First-principles data

rutile TiO2 in P4_2/mnm, aluminum on the titanium site (AlTi), charge +1, spin 1, about Cs symmetry, nucleus: Al with 6 O at 1.87 to 1.95 Å, part of the defect, 1.95 Å from the atom with the most spin; PBEsol on HSE06 geometries (remark: the sign means little, as η is near 1); ²⁷Al nuclear quadrupole coupling constant (NQCC): -1.96 MHz
one Pt atom on free-standing monolayer 1H-MoTe2 with two Te vacancies, one in each face and as close as they can be, where it lands; r²SCAN+rVV10; net Bader charge of Pt: -0.54 e; Pt magnetic moment (Hirshfeld): 0.00 μB; M_tot: 0 μB; closest Pt–Mo distance: 2.64 angstrom
a-Al2O3 (7.2 OH/nm²), WF6 adsorbed on a full inhibitor layer of acetic acid (bound by AcOH + OH* → C2H3O2* + H2O; 5.4 per nm²), less one molecule per cell,, simulation cell cross-section 1.11 nm²; optB88-vdW//r²SCAN+rVV10 (remark: not checked against measurements; one patch of a glass that a learned potential made; the reference layer relaxed to a lower form; the slab has a lower form); ΔE_ads for the molecularly adsorbed state (negative = stable): -0.66 eV
gas-phase oxygen atom transfer reaction RuO4 + CO → RuO3 + CO2; PW6B95-D3(BJ)//ωB97X-D3(BJ) (remark: the same calculation in ωB97M-V missed its lab check on activation energies; spin-contaminated; a far lower saddle may exist); enthalpy of the singlet transition state relative to the separated reactants at 298 K: 95.2 kJ/mol
intermediate species in the vapor-phase reaction between Pt(CH2CHCH2)2 and Si2H6 that yields Pt(CH2CHCH2)(SiH3) and SiH3CH2CHCH2, singlet spin state, its reacting bonds limited to the old platinum–carbon and the new platinum–silicon; r²SCAN-D4//ωB97X-D3(BJ) (remark: not checked against measurements); enthalpy relative to the separated reactants at 298 K: -75.5 kJ/mol
an adlayer of NH3 on Ru(0001), 1.02 nm² cell; rev-vdW-DF2; Φ at 1.0 adsorbates per nm²: 4.46 eV; mean Bader charge per adsorbate at 1.0 per nm²: 0.13 e; Φ at 2.0 adsorbates per nm²: 3.79 eV; mean Bader charge per adsorbate at 2.0 per nm²: 0.11 e; Φ at 2.9 adsorbates per nm²: 3.31 eV; mean Bader charge per adsorbate at 2.9 per nm²: 0.08 e
interstitial oxygen in amorphous indium gallium zinc oxide (In:Ga:Zn = 1:3:6), at a site where it rests at charge 0 as a peroxide ion, with O bonded to Ga at 1.93 Å, Ga at 1.95 Å, and O bonded to Zn at 1.97 Å, Zn at 2.05 Å; HSE06 (relaxed in HSE06) (remark: a learned potential made the glass; not checked against measurements, and a related check on crystals missed; one site in one model; includes a lasting rearrangement of the glass); E_CBM - E(−/0): 1.11 eV; E_CBM - E(2−/−): 1.34 eV; E(−/0) - E_VBM: 1.80 eV; E(2−/−) - E_VBM: 1.57 eV
Si0.5Ge0.5(100)-(2×1):H (1 H per dimer atom), reaction Ge-H* + Si2H6 → Ge-SiH3* + SiH4, 1.22 nm² supercell, gas pressure 10 Pa; transition-state theory on rev-vdW-DF2//r²SCAN+rVV10 (remark: this method missed its lab check on sticking probabilities; one random arrangement of the alloy; with estimated vibrations); log10 of the net rate per site in s⁻¹ at 150 °C, ignoring competing reactions: -19.2; log10 of the net rate per site in s⁻¹ at 250 °C, ignoring competing reactions: -15.4; log10 of the net rate per site in s⁻¹ at 350 °C, ignoring competing reactions: -12.7; log10 of the net rate per site in s⁻¹ at 450 °C, ignoring competing reactions: -10.7